Computed values

LiTaO3 (R3c) (LiNbO3-type structure, in compression along [2-1-10], other stresses relaxed) was studied in r2SCAN meta-GGA, where its distance between the Ta-O neighbours that the load stretches most (at 0% compressive strain) equals 2.068 Å, its distance between the Ta-O neighbours that the load stretches most (at 0.8% compressive strain) equals 2.075 Å, its distance between the Ta-O neighbours that the load stretches most (at 2% compressive strain) equals 2.090 Å, its distance between the Ta-O neighbours that the load stretches most (at 4% compressive strain) equals 2.115 Å, its distance between the Ta-O neighbours that the load stretches most (at 6% compressive strain) equals 2.143 Å and its distance between the Ta-O neighbours that the load stretches most (at 8% compressive strain) equals 2.175 Å.